Relaxed structures from a DFT study of CH3CH2CH2CH2 adsorbed on Si/Ti-terminated C54-TiSi2(131) (axes a < b < c)

They can include metastable forms and reference structures, such as a clean host or a free molecule. Learned potentials proposed many of the starting structures, and made any amorphous part.

A slab (C4H9Si48Ti24), relaxed in rev-vdW-DF2 with the first 36 atoms held:
85
Lattice="11.2998 0 0 -0.3276 9.7828 0 0 0 25" pbc="T T F"
Ti 2.534 0.134 6.02
Si -0.004 1.211 6
Si 8.731 2.317 6.04
Ti 6.192 3.394 6.02
Si 3.653 4.472 6
Si 1.088 5.578 6.04
Ti 9.849 6.655 6.02
Si 7.311 7.733 6
Si 4.746 8.839 6.04
Si 6.667 0.95 6.575
Si 4.103 2.057 6.615
Ti 1.564 3.134 6.596
Si 10.325 4.211 6.575
Si 7.76 5.317 6.615
Ti 5.221 6.395 6.596
Si 2.682 7.472 6.575
Si 0.117 8.578 6.615
Ti 8.879 9.656 6.596
Si 4.083 0.167 8.302
Si 1.518 1.274 8.342
Ti 10.279 2.351 8.322
Si 7.74 3.428 8.302
Si 5.175 4.535 8.342
Ti 2.636 5.612 8.322
Si 0.098 6.689 8.302
Si 8.832 7.796 8.342
Ti 6.294 8.873 8.322
Si 8.189 1.013 8.918
Ti 5.651 2.09 8.898
Si 3.112 3.168 8.878
Si 0.547 4.274 8.918
Ti 9.308 5.351 8.898
Si 6.769 6.428 8.878
Si 4.204 7.535 8.918
Ti 1.666 8.612 8.898
Si 10.427 9.69 8.878
Si 0.514 2.402 10.627
Si 4.179 5.653 10.624
Si 7.825 8.904 10.616
Si 5.6 0.261 10.691
Ti 3.045 1.328 10.699
Si 9.265 3.518 10.678
Ti 6.716 4.58 10.661
Si 1.614 6.781 10.677
Ti 10.36 7.846 10.661
Ti 9.725 1.044 11.197
Si 7.229 2.141 11.179
Ti 2.091 4.316 11.221
Si 10.887 5.411 11.175
Si 3.207 8.664 11.187
Si 0.935 0.006 11.254
Si 4.616 3.268 11.278
Si 8.261 6.525 11.29
Ti 5.735 7.565 11.264
Ti 7.152 0.281 12.883
Ti 10.793 3.56 12.895
Si 8.345 4.537 12.897
Si 5.683 5.669 12.914
Ti 3.168 6.793 12.902
Si 0.686 7.82 12.88
Si 9.304 8.993 12.943
Si 4.671 1.296 12.958
Si 1.963 2.497 12.968
Ti 2.495 0.058 13.446
Ti 6.229 3.242 13.447
Ti 9.872 6.526 13.435
Si 11.239 1.062 13.456
Si 8.76 2.108 13.527
Si 3.665 4.284 13.482
Si 1.084 5.41 13.517
Si 7.359 7.573 13.484
Si 4.748 8.682 13.478
H 3.459 6.928 15.005
C 4.255 7.728 15.124
H 3.293 0.597 15.269
H 1.815 8.912 15.365
H 5.139 7.16 15.46
C 2.577 9.535 15.909
C 3.768 8.642 16.262
H 4.604 9.283 16.593
H 1.39 1.049 16.783
C 2.216 0.401 17.105
H 3.486 8.018 17.129
H 2.933 1.012 17.674
H 1.485 9.415 17.78

A slab (C4H9Si48Ti24), relaxed in rev-vdW-DF2 with the first 36 atoms held:
85
Lattice="11.2998 0 0 -0.3276 9.7828 0 0 0 25" pbc="T T F"
Ti 2.534 0.134 6.02
Si -0.004 1.211 6
Si 8.731 2.317 6.04
Ti 6.192 3.394 6.02
Si 3.653 4.472 6
Si 1.088 5.578 6.04
Ti 9.849 6.655 6.02
Si 7.311 7.733 6
Si 4.746 8.839 6.04
Si 6.667 0.95 6.575
Si 4.103 2.057 6.615
Ti 1.564 3.134 6.596
Si 10.325 4.211 6.575
Si 7.76 5.317 6.615
Ti 5.221 6.395 6.596
Si 2.682 7.472 6.575
Si 0.117 8.578 6.615
Ti 8.879 9.656 6.596
Si 4.083 0.167 8.302
Si 1.518 1.274 8.342
Ti 10.279 2.351 8.322
Si 7.74 3.428 8.302
Si 5.175 4.535 8.342
Ti 2.636 5.612 8.322
Si 0.098 6.689 8.302
Si 8.832 7.796 8.342
Ti 6.294 8.873 8.322
Si 8.189 1.013 8.918
Ti 5.651 2.09 8.898
Si 3.112 3.168 8.878
Si 0.547 4.274 8.918
Ti 9.308 5.351 8.898
Si 6.769 6.428 8.878
Si 4.204 7.535 8.918
Ti 1.666 8.612 8.898
Si 10.427 9.69 8.878
Si 0.526 2.405 10.621
Si 4.172 5.635 10.623
Si 7.824 8.913 10.618
Si 5.604 0.253 10.675
Ti 3.055 1.314 10.651
Si 9.265 3.515 10.681
Ti 6.697 4.587 10.69
Si 1.599 6.782 10.68
Ti 10.351 7.855 10.675
Si 0.954 0.008 11.246
Ti 9.733 1.045 11.196
Si 7.239 2.134 11.17
Si 10.874 5.414 11.186
Ti 5.737 7.561 11.22
Si 3.237 8.671 11.176
Si 4.624 3.224 11.282
Ti 2.09 4.316 11.328
Si 8.255 6.528 11.281
Ti 7.131 0.276 12.886
Si 4.658 1.318 12.941
Si 2.023 2.388 12.912
Ti 10.811 3.531 12.899
Si 8.355 4.551 12.897
Ti 3.132 6.829 12.86
Si 0.659 7.858 12.918
Si 5.597 5.717 12.985
Si 9.279 9.006 12.956
Ti 9.838 6.548 13.447
Ti 2.235 9.773 13.44
Si 11.252 1.042 13.484
Si 8.764 2.1 13.495
Ti 6.27 3.233 13.452
Si 0.961 5.493 13.476
Si 7.263 7.55 13.495
Si 4.756 8.636 13.518
Si 3.688 4.318 13.618
H 6.575 4.312 15.163
H 5.748 2.695 15.562
C 3.526 4.093 15.552
H 3.299 3.026 15.724
H 2.655 4.669 15.904
C 6.039 3.705 15.951
H 4.976 5.564 16.246
C 4.774 4.482 16.349
H 7.949 2.986 16.717
C 7.054 3.515 17.074
H 4.58 4.302 17.421
H 7.367 4.492 17.474
H 6.612 2.936 17.899

A slab (C4H9Si48Ti24), relaxed in rev-vdW-DF2 with the first 36 atoms held:
85
Lattice="11.2998 0 0 -0.3276 9.7828 0 0 0 25" pbc="T T F"
Ti 2.534 0.134 6.02
Si -0.004 1.211 6
Si 8.731 2.317 6.04
Ti 6.192 3.394 6.02
Si 3.653 4.472 6
Si 1.088 5.578 6.04
Ti 9.849 6.655 6.02
Si 7.311 7.733 6
Si 4.746 8.839 6.04
Si 6.667 0.95 6.575
Si 4.103 2.057 6.615
Ti 1.564 3.134 6.596
Si 10.325 4.211 6.575
Si 7.76 5.317 6.615
Ti 5.221 6.395 6.596
Si 2.682 7.472 6.575
Si 0.117 8.578 6.615
Ti 8.879 9.656 6.596
Si 4.083 0.167 8.302
Si 1.518 1.274 8.342
Ti 10.279 2.351 8.322
Si 7.74 3.428 8.302
Si 5.175 4.535 8.342
Ti 2.636 5.612 8.322
Si 0.098 6.689 8.302
Si 8.832 7.796 8.342
Ti 6.294 8.873 8.322
Si 8.189 1.013 8.918
Ti 5.651 2.09 8.898
Si 3.112 3.168 8.878
Si 0.547 4.274 8.918
Ti 9.308 5.351 8.898
Si 6.769 6.428 8.878
Si 4.204 7.535 8.918
Ti 1.666 8.612 8.898
Si 10.427 9.69 8.878
Si 0.509 2.388 10.617
Ti 6.71 4.575 10.648
Si 4.184 5.666 10.626
Si 7.828 8.896 10.62
Si 5.582 0.259 10.679
Ti 3.037 1.333 10.677
Si 9.261 3.506 10.667
Si 1.618 6.775 10.68
Ti 10.355 7.846 10.686
Ti 9.721 1.036 11.226
Si 7.22 2.143 11.177
Si 4.613 3.267 11.248
Ti 2.091 4.303 11.198
Si 10.892 5.399 11.186
Si 3.231 8.672 11.182
Si 0.939 0.004 11.277
Si 8.284 6.492 11.279
Ti 5.749 7.576 11.333
Ti 7.118 0.293 12.858
Si 4.642 1.34 12.932
Ti 10.787 3.521 12.878
Si 8.32 4.554 12.856
Si 5.702 5.655 12.943
Ti 3.16 6.787 12.897
Si 0.709 7.799 12.878
Si 1.964 2.487 12.965
Si 9.251 8.963 12.977
Ti 2.517 0.021 13.441
Ti 6.225 3.248 13.441
Si 11.254 1.013 13.49
Si 8.739 2.102 13.538
Si 3.62 4.302 13.481
Si 1.123 5.339 13.496
Ti 9.921 6.489 13.517
Si 4.604 8.754 13.467
Si 7.357 7.543 13.629
H 9.192 5.341 15.062
H 10.116 7.789 15.24
C 7.154 7.517 15.565
H 6.082 7.637 15.792
H 7.651 8.437 15.922
H 7.068 5.411 16.044
C 9.153 5.922 16.035
C 10.162 7.064 16.099
H -0.104 6.699 16.181
C 7.691 6.288 16.303
H 9.471 5.13 16.734
H 9.957 7.722 16.958
H 7.567 6.44 17.392

A slab (C4H9Si48Ti24), relaxed in rev-vdW-DF2 with the first 36 atoms held:
85
Lattice="11.2998 0 0 -0.3276 9.7828 0 0 0 25" pbc="T T F"
Ti 2.534 0.134 6.02
Si -0.004 1.211 6
Si 8.731 2.317 6.04
Ti 6.192 3.394 6.02
Si 3.653 4.472 6
Si 1.088 5.578 6.04
Ti 9.849 6.655 6.02
Si 7.311 7.733 6
Si 4.746 8.839 6.04
Si 6.667 0.95 6.575
Si 4.103 2.057 6.615
Ti 1.564 3.134 6.596
Si 10.325 4.211 6.575
Si 7.76 5.317 6.615
Ti 5.221 6.395 6.596
Si 2.682 7.472 6.575
Si 0.117 8.578 6.615
Ti 8.879 9.656 6.596
Si 4.083 0.167 8.302
Si 1.518 1.274 8.342
Ti 10.279 2.351 8.322
Si 7.74 3.428 8.302
Si 5.175 4.535 8.342
Ti 2.636 5.612 8.322
Si 0.098 6.689 8.302
Si 8.832 7.796 8.342
Ti 6.294 8.873 8.322
Si 8.189 1.013 8.918
Ti 5.651 2.09 8.898
Si 3.112 3.168 8.878
Si 0.547 4.274 8.918
Ti 9.308 5.351 8.898
Si 6.769 6.428 8.878
Si 4.204 7.535 8.918
Ti 1.666 8.612 8.898
Si 10.427 9.69 8.878
Si 0.526 2.406 10.625
Si 4.172 5.635 10.621
Si 7.823 8.91 10.619
Si 5.603 0.248 10.671
Ti 3.052 1.315 10.652
Si 9.262 3.516 10.683
Ti 6.697 4.587 10.689
Si 1.598 6.781 10.68
Ti 10.351 7.856 10.678
Si 0.955 0.008 11.249
Ti 9.734 1.043 11.196
Si 7.239 2.134 11.169
Si 10.873 5.413 11.184
Ti 5.736 7.556 11.226
Si 3.234 8.667 11.177
Si 4.627 3.227 11.269
Ti 2.091 4.316 11.329
Si 8.257 6.525 11.279
Ti 7.13 0.272 12.881
Si 4.661 1.304 12.89
Si 2.039 2.398 12.938
Ti 10.806 3.531 12.898
Si 8.346 4.551 12.904
Ti 3.136 6.819 12.857
Si 0.659 7.863 12.928
Si 5.607 5.701 12.996
Si 9.283 9.011 12.964
Ti 9.835 6.549 13.448
Ti 2.24 9.774 13.443
Si 11.258 1.047 13.484
Si 8.765 2.094 13.489
Ti 6.268 3.226 13.462
Si 0.951 5.495 13.464
Si 7.266 7.552 13.484
Si 4.754 8.632 13.525
Si 3.695 4.286 13.62
H 5.723 2.227 15.147
H 6.109 3.988 15.598
C 3.482 4.294 15.555
H 2.403 4.272 15.784
H 3.857 5.282 15.881
C 5.688 3.012 15.957
H 3.696 2.223 16.159
C 4.208 3.189 16.326
H 7.598 2.304 16.734
C 6.568 2.47 17.08
H 6.173 1.51 17.445
H 4.135 3.396 17.408
H 6.59 3.174 17.924

A slab (C4H9Si48Ti24), relaxed in rev-vdW-DF2 with the first 36 atoms held:
85
Lattice="11.2998 0 0 -0.3276 9.7828 0 0 0 25" pbc="T T F"
Ti 2.534 0.134 6.02
Si -0.004 1.211 6
Si 8.731 2.317 6.04
Ti 6.192 3.394 6.02
Si 3.653 4.472 6
Si 1.088 5.578 6.04
Ti 9.849 6.655 6.02
Si 7.311 7.733 6
Si 4.746 8.839 6.04
Si 6.667 0.95 6.575
Si 4.103 2.057 6.615
Ti 1.564 3.134 6.596
Si 10.325 4.211 6.575
Si 7.76 5.317 6.615
Ti 5.221 6.395 6.596
Si 2.682 7.472 6.575
Si 0.117 8.578 6.615
Ti 8.879 9.656 6.596
Si 4.083 0.167 8.302
Si 1.518 1.274 8.342
Ti 10.279 2.351 8.322
Si 7.74 3.428 8.302
Si 5.175 4.535 8.342
Ti 2.636 5.612 8.322
Si 0.098 6.689 8.302
Si 8.832 7.796 8.342
Ti 6.294 8.873 8.322
Si 8.189 1.013 8.918
Ti 5.651 2.09 8.898
Si 3.112 3.168 8.878
Si 0.547 4.274 8.918
Ti 9.308 5.351 8.898
Si 6.769 6.428 8.878
Si 4.204 7.535 8.918
Ti 1.666 8.612 8.898
Si 10.427 9.69 8.878
Si 0.511 2.384 10.633
Si 4.167 5.659 10.62
Si 7.844 8.93 10.62
Si 5.594 0.252 10.666
Ti 3.048 1.327 10.663
Si 9.245 3.525 10.681
Ti 6.699 4.6 10.679
Si 1.625 6.767 10.671
Ti 10.357 7.829 10.687
Si 7.178 2.152 11.166
Ti 2.091 4.298 11.202
Si 10.884 5.385 11.191
Ti 5.75 7.575 11.205
Si 3.245 8.664 11.174
Si 0.649 9.754 11.217
Si 4.594 3.273 11.287
Si 8.254 6.54 11.273
Ti 9.708 1.074 11.358
Ti 7.143 0.283 12.875
Si 4.68 1.284 12.893
Ti 10.788 3.506 12.916
Si 8.303 4.564 12.86
Ti 3.144 6.809 12.887
Si 0.699 7.776 12.916
Si 2.023 2.483 12.977
Si 5.623 5.748 12.961
Si 9.255 8.93 12.999
Si 0.147 0.893 13.327
Ti 9.866 6.508 13.447
Ti 2.249 9.755 13.424
Ti 6.165 3.284 13.469
Si 3.606 4.339 13.491
Si 1.109 5.346 13.52
Si 7.249 7.563 13.525
Si 4.772 8.632 13.525
Si 8.616 2.237 13.616
H 10.655 3.164 15.03
C 9.64 2.697 15.227
H 6.288 2.353 15.407
H 6.381 4.217 15.486
H 9.909 1.744 15.72
H 8.744 4.61 15.724
C 6.39 3.256 16.058
C 8.958 3.648 16.228
H 5.483 3.275 16.679
C 7.669 3.153 16.899
H 9.69 3.879 17.023
H 7.798 2.111 17.24
H 7.516 3.757 17.808
